Q: What does HSE06 (relaxed in HSE06) give for amorphous In-Zn-O (In:Zn = 1:1) containing one interstitial O2 molecule (at a site beside a void where it rests at charge 0 as a triplet O2 molecule, with O bonded to In at 2.39 Å, and O bonded to In at 2.64 Å) (remark: a learned potential made the glass; not checked against measurements, and a related check on crystals missed; one site in one model)?
A: The trap depth Ec − Et (0/-2) is 0.53 eV, the trap depth Ec − Et (0/-1) is 0.64 eV and the trap depth Ec − Et (-1/-2) is 0.42 eV.

Q: What does HSE give for N-doped amorphous In-Ga-O (one N_O, In:Ga = 2:1) (mean over sites) (remark: a learned potential made the glass; not checked against measurements, and a related check on crystals missed; the sites that gave a value needn't be typical)?
A: The reaction energy Er for occupying the vacant O site from ½N2 (charge state going from 0 to -1, electron chemical potential at the CBM, negative if downhill) is 0.58 eV and the reaction energy Er for occupying the vacant O site from ½N2 (charge state going from +2 to -1, electron chemical potential at the CBM, negative if downhill) is 1.11 eV.

Task: estimate the HSE result for O_i in a-Ga-Zn-O (Ga:Zn = 1:5) (at a site where it rests at charge 0 as a peroxide ion, with O bonded to Zn at 2.03 Å, Zn at 2.04 Å, and O bonded to Zn at 1.90 Å, Zn at 2.16 Å) (remark: a learned potential made the glass; not checked against measurements, and a related check on crystals missed; one site in one model).
Answer: trap level Et − Ev (0/-2) 1.16 eV

Task: estimate the r²SCAN-D4//ωB97X-D3(BJ) result for electron attachment to an isolated InF(OH) molecule with dissociation into neutral InF and the OH⁻ anion (remark: not checked against measurements).
Answer: thermodynamic threshold (T = 0 K) 0.02 eV

Q: What does r²SCAN give for a Zn atom (bonded to 5 O; 3.68 Å from the defect) at an O vacancy holding one H (charge +1; as H on metal; the missing O was bonded to 3 In and 1 Zn; nearest metals In at 2.1 Å, In at 2.3 Å, In at 2.4 Å, Zn at 2.4 Å and Zn at 3.0 Å) in amorphous InGaZnO4 (remark: not checked against measurements; a learned potential made the glass; without the cell's charged background, about 0.2 eV higher per unit of positive charge; with the core hole its sign may differ)?
A: The Zn 1s binding energy shift without final-state effects, relative to the Zn average in the defect-free film is 0.38 eV and the initial-state chemical shift of the Zn 1s XPS binding energy from the same atom's defect-free value is 0.22 eV.

Q: What does GGA-PBEsol give for the band of the antisymmetric deformation of CH3 bonded to Si (6 modes per cell) at the reacting site after the step Si-H* + SiMe3(NMe2) → Si-SiMe3* + HNMe2 on Si0.5Ge0.5(100)-(2×1), with one H on each dimer atom (1.2 nm² cell) (remark: one random arrangement of the alloy; the product may have lower forms)?
A: The intensity-weighted band centre (harmonic) is 1374 1/cm.

Q: What does r²SCAN give for wurtzite Al0.67Sc0.33N with Be on 8.33% of the cation sites and O on 8.33% of the anion sites (stress-free, one quasi-random Al28Sc16Be4N44O4 cell) (remark: the same calculation in r2SCAN+rVV10 missed its lab check; functionals disagree widely)?
A: The squared thickness-mode coupling factor k_t² is 19.0 %.

Q: What does ωB97M-V//ωB97X-D3(BJ) give for the gas-phase dissociative ionization e⁻ + ZnEt(OtBu) → Zn(OtBu)⁺ + C2H5 + 2 e⁻ (remark: not checked against measurements)?
A: The thermodynamic threshold (T = 0 K) is 10.99 eV.

Q: What does ωB97M-V//r²SCAN+rVV10 give for HCOOH adsorbed on hydroxylated monoclinic HfO2(-111), with 2.3 terminal OH and 2.3 bridging OH per nm² (coverage 0.76 per nm², intact) (remark: not checked against measurements; at best metastable, as a reacted form is lower in r2SCAN+rVV10)?
A: The binding energy to the surface (negative if bound) is -1.46 eV.

Q: What does detailed balance with unit sticking on RPBE//rev-vdW-DF2 give for H2O_ad on N-term. ε-TaN(10-11) (remark: the same calculation in rev-vdW-DF2 missed its lab check on binding energies)?
A: The common logarithm of the desorption rate coefficient k_des in s⁻¹ at 200 °C is 7.8, the common logarithm of the desorption rate coefficient k_des in s⁻¹ at 300 °C is 9.1 and the common logarithm of the desorption rate coefficient k_des in s⁻¹ at 400 °C is 10.0.

Measurements on Ge (Fd-3m) find a defect level above the valence band of 0.25 eV (for Co, double acceptor, first ionization).
Q: What does r²SCAN give for a substitutional cobalt impurity (Co_{Ge}) in Ge (germanium) (in its lowest form at each charge)?
A: The trap level Et − Ev (-1/-2) is 0.28 eV, the pressure coefficient of the (-1/-2) transition level relative to the valence band maximum is 20 meV/GPa and the pressure coefficient of EC − ε(-1/-2) is 27 meV/GPa.

Task: estimate the r²SCAN+rVV10 result for a free-standing (-111) film of 5 cation layers cut from monoclinic (P21/c) Hf0.5Zr0.5O2 (Hf and Zr in alternate planes, with 3 HCl taken up on each face per 44 Å² cell) (remark: not checked against measurements).
Answer: mean bond distance from surface O to its 4 nearest-neighbor cations 2.20 Å, avg. Bader charge of surface O (CN = 4) -1.35 e, mean bond distance from surface OH to its 3 neighbouring cations 2.24 Å, mean QTAIM charge of surface OH with 3 nearest-neighbour cations -0.71 e, average bond length d_avg between surface H2O and its 1 coordinating cation 2.17 Å and mean Bader charge of surface μ_1-H2O -0.01 e

Task: estimate the PBE0-D3(BJ)//ωB97X-D3(BJ) result for the gas-phase dissociative electron attachment e⁻ + TaCl4(OMe) → TaCl4 + OCH3⁻ (remark: not checked against measurements).
Answer: thermodynamic threshold (T = 0 K) 2.55 eV

Task: estimate the r²SCAN+rVV10 on r²SCAN geometries result for one impact of a neutral 25 eV He atom on Si(100)-2×1 fully covered by H-Si-Si-H dimers (incident along the normal, on a line that passes 1.92 Å from Si 1.2 Å below the top and 0.14 Å from Si 2.5 Å below the top, slab at 0 K, at the moment of the greatest force on the projectile) (remark: not checked against measurements; the pseudopotentials make the closest collision's repulsion too low; one trajectory, not a mean).
Answer: system potential energy measured from that of the unperturbed target and the free projectile 21.84 eV

Task: estimate the HISS result for interstitial hydrogen near the interface between amorphous Al2O3 and the underlying amorphous SiO2 (2.5 Å into the amorphous Al2O3 from interface 2, bonded to 1 O at charge +1, bonded to 2 Al at charge -1) (remark: one site in one model; its depth differs with its charge; the same calculation in HSE06 missed its lab check).
Answer: U_eff = E(q+1) + E(q−1) − 2E(q) at q = 0 -3.32 eV

Q: What does r²SCAN give for an O atom (bonded to 1 In and 3 Zn; 3.79 Å from the defect) at an O vacancy holding one H (charge +1; as H on metal; the missing O was bonded to 1 In, 1 Ga and 2 Zn; nearest metals Zn at 1.9 Å, Ga at 1.9 Å, In at 2.2 Å, Zn at 2.4 Å and In at 3.4 Å) in a-InGaZnO (In:Ga:Zn = 1:1:2) (remark: such values missed their lab check; a learned potential made the glass; the sign means little, as η is near 1)?
A: The ¹⁷O quadrupolar coupling constant C_Q is -2.71 MHz and the electric-field-gradient (EFG) asymmetry η is 0.92.

Task: estimate the RPBE-D3//r²SCAN+rVV10 result for atomic O adsorbed on fluorinated α-Al2O3(1-102), with 8.2 terminal F and 8.2 bridging F per nm² (coverage 0.82 per nm²) (remark: not checked against measurements; the gap nearly closes, so it's sensitive to the cell and method; the surface is metastable, as it has a lower form; a bond of the surface opens).
Answer: binding energy to the surface (negative if bound) -0.93 eV and ΔE_ads relative to ½ O2(g) 1.96 eV

Task: estimate the rev-vdW-DF2 result for CHOH(ads) → HCO(ads) + H(ads) on the Mo(110) surface (remark: this method missed its lab check).
Answer: Ea from the adsorbed reactant 0.65 eV

Q: What does HSE give for the C interstitial near the SiO2/4H-SiC(11-20) interface (2.2 Å into the amorphous SiO2 from interface 1, bonded to 1 O + 1 Si at charge +2, bonded to 1 O + 2 Si at charge -2, Fermi level at the VBM of 4H-SiC, against graphite) (remark: one site in one model; includes a wider rearrangement of the stack; the defect moves or rebonds away from this site; not checked against measurements)?
A: The formation energy of the defect with charge q = +2 is 3.97 eV.

Task: estimate the RPBE//rev-vdW-DF2 result for CH3CH2CH* -> CH3CH2C* + H* on IrSi(011) with Si termination, in the b < a < c setting (remark: not checked against measurements).
Answer: ΔE_rxn (species adsorbed separately) 0.46 eV

Q: What does harmonic transition-state theory on RPBE//rev-vdW-DF2 give for the reaction Ru(C2H5)Cp(CO)* → Ru(C2H5)(CO)* + (Cp)* on Ru(10-15) (remark: the barrier may be too low, as DFT didn't follow the whole path; the barrier may be far too high, as the path may not begin at the reactant's lowest pose)?
A: The log10(kf/s⁻¹) at 200 °C is 9.4, the log10(kf/s⁻¹) at 300 °C is 10.0, the log10(kf/s⁻¹) at 400 °C is 10.4 and the log10 of the reverse rate coefficient in s⁻¹ per surface site at 300 °C, for unit coverages of the reacting species is 5.7.

Task: estimate the r²SCAN ΔSCF on r²SCAN+rVV10 geometries result for a surface O atom (bonded to 2 Zn, and to Hf of the adsorbate; 0.6 Å above the adsorbate-free surface's top heavy atom) beside the adsorbed product of the step Hf(NEtMe)4 → Hf(NEtMe)3* + NEtMe* on wurtzite (B4) ZnO with a bare (10-10) surface (coverage 0.75 per nm²) (remark: its lab check passed, but had no case like this; the product may have lower forms).
Answer: O 1s binding energy (referenced to the vacuum level of the adsorbate-free surface, calibrated to one measured line) 535.46 eV, EB(O 1s) − EB(substrate O 1s) -0.01 eV, initial-state O 1s chemical shift referenced to the substrate signal 0.07 eV and ΔBE_final(O 1s) vs. substrate peak -0.08 eV

Task: estimate the PBEsol at r²SCAN's lattice result for a zirconium–oxygen defect pair (Zr_{Si}–O_{i}) in low quartz (silicon dioxide) (charge -1, C1 symmetry, atom: the defect's O, with 1 Si, 1 O and 1 Zr as neighbours).
Answer: Einstein wavenumber ν̃_E in the stiffest direction with the remaining atoms held fixed 538 1/cm

Task: estimate the LDA on r²SCAN+rVV10 geometries result for Zr in place of Hf at the 180° domain wall on (010) in polar orthorhombic (Pca21) Hf0.5Zr0.5O2 (with the tetragonal pattern reversed and the polar layers in register, which is locally Pbca, cations ordered in planes that alternate along c, charge 0, defect at (0, 0, 0) of the non-polar parent's cell, one defect per 53 Å² of wall) (remark: not checked against measurements).
Answer: defect-to-DW binding energy (positive means attraction) 0.000 eV and abs(ΔE) between the two domains 0.001 eV

Task: estimate the LDA on r²SCAN+rVV10 geometries result for the 180° domain wall on (010) in polar orthorhombic (Pca21) ZrO2 (with the tetragonal pattern kept and the polar layers shifted by half a cell, at -3% biaxial strain across the polar axis) (remark: not checked against measurements).
Answer: DW energy 292.7 mJ/m²

Q: What does ωB97M-V//PBE0-D3(BJ) give for the gas-phase reaction GeH3(OtBu) → GeH2 + tBuOH (remark: not checked against measurements)?
A: The reaction enthalpy ΔHr at T = 298 K is 158.7 kJ/mol, the reaction free energy at 298 K and 1 bar is 112 kJ/mol, the reaction free energy at 500 K and 1 bar is 79 kJ/mol and the reaction free energy at 700 K and 1 bar is 47 kJ/mol.

Q: What does GGA-PBEsol give for antipolar orthorhombic (Pbca) Hf0.5Zr0.5O2 doped with 18.8 cat.% Sb, charge-compensated by oxygen vacancies on 4.69% of the O sites (stress-free, one quasi-random Hf13Zr13Sb6O61 cell) (remark: not checked against measurements; the antipolar phase is strongly distorted)?
A: The min(apc, bpc, cpc) is 5.049 Å, the bpc (apc ≤ bpc ≤ cpc) is 5.123 Å and the longest pseudocubic lattice parameter is 5.294 Å.

Q: What does CCSD(T)//ωB97X-D3(BJ) give for the gas-phase dissociation SiH2(NHMe2) → SiH(NHMe2) + H (remark: not checked against measurements)?
A: The bond dissociation energy (BDE) at 0 K is 3.34 eV.

Task: estimate the B2GP-PLYP-D3(BJ)//ωB97X-D3(BJ) result for the gas-phase DEA reaction e⁻ + Ge2H4 → GeH2⁻ + GeH2 (parent molecule: digermene) (remark: not checked against measurements).
Answer: thermodynamic threshold (T = 0 K) 0.91 eV

Q: What does BEEF-vdW on rev-vdW-DF2 geometries give for an ordered monolayer of the thiol C11H24OS (R-SH → RS* + ½ H2, R = 11-hydroxyundecyl) on clean Cu(111) single-crystal surface (remark: not checked against measurements; without the metal adatoms that real thiolates bind; a small difference, which magnifies errors)?
A: The reaction energy per additional molecule as coverage goes from 3.64 to 4.55 nm⁻² (negative if favourable) is -1.9 eV and the reaction energy per additional molecule as coverage goes from 4.55 to 5.21 nm⁻² (negative if favourable) is -1.0 eV.

Task: estimate the scalar-relativistic ωB97M-V result for an isolated pair of neutral Y atoms (lowest electronic state found, head-on collision, by centre-of-mass energy) (remark: not checked against measurements).
Answer: distance of closest approach at 1 eV 2.150 Å, distance of closest approach at 3 eV 1.980 Å, distance of closest approach at 10 eV 1.743 Å, distance of closest approach at 30 eV 1.479 Å, distance of closest approach at 100 eV 1.178 Å and distance of closest approach at 300 eV 0.910 Å

Task: estimate the a collision-limit estimate on PBE0-D3(BJ) with Lindemann falloff result for the gas-phase reaction AlH(N(CH3)2)2 → Al(N(CH3)2)2 + H (remark: not checked against measurements).
Answer: log10 of an upper bound on the rate constant in s⁻¹ at 300 °C, in 100 Pa of N2 -14.7